First-principles data

trigonal Mg4As2O9 (P-3, trigonal), P-3 site ordering, fraction of unlike pairs = 67% by optB86b-vdW (remark: doubtful: it includes the strain energy of another functional's geometry) => total energy with respect to the P-3c1 configuration with 50% unlike-atom pairs 54.14 meV atom⁻¹